First-principles data

When the Co-Ni compound CoNi (P4/mmm, #123) (3 + 3 superlattice) is calculated with PBEsol+DMFT, the largest long-lived d-shell local moment in the paramagnetic state is 0.804 μ_B, the maximum instantaneous local moment of a d shell is 1.617 μ_B and the quasi-particle mass in units of the bare band mass is 2.169. We ran PBEsol+DMFT on Fe2Co4AlGa (P4/nmm) (2 + 2 superlattice) and found that its largest long-lived d-shell local moment in the paramagnetic state is 2.594 μ_B and its maximum instantaneous local moment of a d shell is 2.796 μ_B. When CaCoAuSiGe (P-4m2, #115) (4 + 4 superlattice) is calculated with PBEsol+DMFT, the largest long-lived d-shell local moment in the paramagnetic state is 0.802 μ_B, the maximum instantaneous local moment of a d shell is 1.542 μ_B and the quasi-particle mass in units of the bare band mass is 2.122. When wolframite-type manganese(II) molybdate (P2/c, #13) is calculated with PBEsol+DMFT, the largest long-lived d-shell local moment in the paramagnetic state is 4.751 μ_B and the maximum instantaneous local moment of a d shell is 4.778 μ_B. We ran PBEsol+DMFT on the Mo-Mn-Co-Ga compound MoMnCoGa (F-43m, #216) and found that its largest long-lived d-shell local moment in the paramagnetic state is 0.599 μ_B, its maximum instantaneous local moment of a d shell is 1.983 μ_B and its quasi-particle mass in units of the bare band mass is 1.798. When Mo2BC2 (Imm2) is calculated with PBEsol+DMFT, the largest long-lived d-shell local moment in the paramagnetic state is 0.142 μ_B, the maximum instantaneous local moment of a d shell is 1.728 μ_B and the quasi-particle mass in units of the bare band mass is 1.118. When VWBC (Pmn2_1, #31) (1 + 1 superlattice) is calculated with PBEsol+DMFT, the largest long-lived d-shell local moment in the paramagnetic state is 0.107 μ_B, the maximum instantaneous local moment of a d shell is 1.726 μ_B and the quasi-particle mass in units of the bare band mass is 1.113. When the hafnium vanadium nickel germanide HfVNi2Ge2 (Pmm2, #25) (1 + 1 superlattice) is calculated with PBEsol+DMFT, the largest long-lived d-shell local moment in the paramagnetic state is 0.988 μ_B, the maximum instantaneous local moment of a d shell is 2.209 μ_B and the quasi-particle mass in units of the bare band mass is 1.637. When LaRh2Si2N (I4/mmm, #139) is calculated with PBEsol+DMFT, the largest long-lived d-shell local moment in the paramagnetic state is 0.050 μ_B, the maximum instantaneous local moment of a d shell is 1.158 μ_B and the quasi-particle mass in units of the bare band mass is 1.033. We ran PBEsol+DMFT on a sheet of Ti2PSe2 (two layers, parallel, Se over Ti) and found that its largest long-lived d-shell local moment in the paramagnetic state is 0.090 μ_B, its maximum instantaneous local moment of a d shell is 1.547 μ_B and its quasi-particle mass in units of the bare band mass is 1.128. We ran PBEsol+DMFT on MoP (molybdenum monophosphide) (P-6m2, #187) and found that its largest long-lived d-shell local moment in the paramagnetic state is 0.074 μ_B, its maximum instantaneous local moment of a d shell is 1.716 μ_B and its quasi-particle mass in units of the bare band mass is 1.091. We ran PBEsol+DMFT on the Nb-Co-Ni compound NbCoNi4 (F-43m, #216) and found that its largest long-lived d-shell local moment in the paramagnetic state is 1.294 μ_B, its maximum instantaneous local moment of a d shell is 1.760 μ_B and its quasi-particle mass in units of the bare band mass is 3.193. We ran PBEsol+DMFT on the Ti-Fe-Al-Ga compound Ti2Fe4AlGa (Pmma, #51) (2 + 2 superlattice) and found that its largest long-lived d-shell local moment in the paramagnetic state is 0.407 μ_B, its maximum instantaneous local moment of a d shell is 1.734 μ_B and its quasi-particle mass in units of the bare band mass is 1.486. When Nb6AlSb (Pm-3) (1 + 1 superlattice) is calculated with PBEsol+DMFT, the largest long-lived d-shell local moment in the paramagnetic state is 0.172 μ_B, the maximum instantaneous local moment of a d shell is 1.742 μ_B and the quasi-particle mass in units of the bare band mass is 1.128. We ran PBEsol+DMFT on Mn2B (dimanganese boride) (I4/mcm, #140) and found that its largest long-lived d-shell local moment in the paramagnetic state is 0.354 μ_B, its maximum instantaneous local moment of a d shell is 1.973 μ_B and its quasi-particle mass in units of the bare band mass is 1.461. We ran PBEsol+DMFT on Co2FeAl (Fm-3m) and found that its largest long-lived d-shell local moment in the paramagnetic state is 2.543 μ_B and its maximum instantaneous local moment of a d shell is 2.761 μ_B. We ran PBEsol+DMFT on the Sc-Ru-Fe-Co compound Sc6Ru4FeCo (Pmmm, #47) (1 + 1 superlattice) and found that its largest long-lived d-shell local moment in the paramagnetic state is 1.364 μ_B, its maximum instantaneous local moment of a d shell is 2.031 μ_B and its quasi-particle mass in units of the bare band mass is 1.863. We ran PBEsol+DMFT on the Ni-Au compound Ni4Au (Immm, #71) and found that its largest long-lived d-shell local moment in the paramagnetic state is 0.359 μ_B, its maximum instantaneous local moment of a d shell is 1.037 μ_B and its quasi-particle mass in units of the bare band mass is 2.478. We ran PBEsol+DMFT on the titanium silicide Ti2Si (I4/mcm, #140) and found that its largest long-lived d-shell local moment in the paramagnetic state is 0.089 μ_B, its maximum instantaneous local moment of a d shell is 1.645 μ_B and its quasi-particle mass in units of the bare band mass is 1.170. When the Pt-Pd-Ni-Al compound PtPdNiAl (Pmmm, #47) is calculated with PBEsol+DMFT, the largest long-lived d-shell local moment in the paramagnetic state is 0.387 μ_B, the maximum instantaneous local moment of a d shell is 1.034 μ_B and the quasi-particle mass in units of the bare band mass is 1.942. When the Ti-Mg-Ga compound TiMgGa (P6_3/mmc, #194) is calculated with PBEsol+DMFT, the largest long-lived d-shell local moment in the paramagnetic state is 0.276 μ_B, the maximum instantaneous local moment of a d shell is 1.737 μ_B and the quasi-particle mass in units of the bare band mass is 1.309. When CoTeS (Pmn2_1, #31) is calculated with PBEsol+DMFT (remark: doubtful: the result may owe much to the strain of another method's geometry), the largest long-lived d-shell local moment in the paramagnetic state is 0.654 μ_B and the quasi-particle mass in units of the bare band mass is 2.207. We ran PBEsol+DMFT on Ti2TaWMo2Co2 (Pmm2) (1 + 1 superlattice) and found that its largest long-lived d-shell local moment in the paramagnetic state is 0.443 μ_B, its maximum instantaneous local moment of a d shell is 1.728 μ_B and its quasi-particle mass in units of the bare band mass is 1.361. We ran PBEsol+DMFT on the Ta-Rh-Co-Cd compound TaRhCoCd (I-4m2, #119) and found that its largest long-lived d-shell local moment in the paramagnetic state is 0.210 μ_B, its maximum instantaneous local moment of a d shell is 1.448 μ_B and its quasi-particle mass in units of the bare band mass is 1.277. We ran PBEsol+DMFT on the Be-Co-Al compound Be4CoAl (F-43m, #216) and found that its largest long-lived d-shell local moment in the paramagnetic state is 0.013 μ_B and its maximum instantaneous local moment of a d shell is 1.293 μ_B. We ran PBEsol+DMFT on the W-Ru-In compound WRu2In (Fm-3m, #225) and found that its largest long-lived d-shell local moment in the paramagnetic state is 0.215 μ_B, its maximum instantaneous local moment of a d shell is 1.504 μ_B and its quasi-particle mass in units of the bare band mass is 1.196. When the barium strontium nickel sulfide BaSrNi2S6 (P-6m2, #187) (1 + 1 superlattice) is calculated with PBEsol+DMFT, the largest long-lived d-shell local moment in the paramagnetic state is 0.041 μ_B and the maximum instantaneous local moment of a d shell is 1.101 μ_B. When the Ir-Rh-Al compound IrRh2Al3 (P4/mmm, #123) is calculated with PBEsol+DMFT, the largest long-lived d-shell local moment in the paramagnetic state is 0.024 μ_B, the maximum instantaneous local moment of a d shell is 1.117 μ_B and the quasi-particle mass in units of the bare band mass is 1.058. We ran PBEsol+DMFT on the Co-Cu-Au-Ni compound CoCuAuNi2 (P4mm, #99) (1 + 1 superlattice) and found that its largest long-lived d-shell local moment in the paramagnetic state is 1.405 μ_B, its maximum instantaneous local moment of a d shell is 1.773 μ_B and its quasi-particle mass in units of the bare band mass is 4.086. When the Nb-Pt compound Nb4Pt (R-3m, #166) is calculated with PBEsol+DMFT, the largest long-lived d-shell local moment in the paramagnetic state is 0.132 μ_B, the maximum instantaneous local moment of a d shell is 1.744 μ_B and the quasi-particle mass in units of the bare band mass is 1.108. We ran PBEsol+DMFT on the Rh-Co-Al-Pt compound Rh4Co2Al3Pt3 (Cmmm, #65) (2 + 2 superlattice) and found that its largest long-lived d-shell local moment in the paramagnetic state is 1.644 μ_B, its maximum instantaneous local moment of a d shell is 1.961 μ_B and its quasi-particle mass in units of the bare band mass is 1.903. When RuRhCo (Pmm2) is calculated with PBEsol+DMFT, the largest long-lived d-shell local moment in the paramagnetic state is 0.709 μ_B, the maximum instantaneous local moment of a d shell is 1.660 μ_B and the quasi-particle mass in units of the bare band mass is 1.641.